Calculated properties

We ran revPBE on NbP in Fm-3m (remark: doubtful: it includes the strain energy of another functional's geometry) and found that its energy relative to the I41md structure is 393.1 meV/atom.